crystal & space group & functional & mean atomic volume [A^3/atom] \\
\hline
HoSnGe & Cmcm, no. 63 & r²SCAN & 23.3 \\
Ba8Ni2Rh & C2/m, no. 12 & r²SCAN+rVV10 & 46.4 \\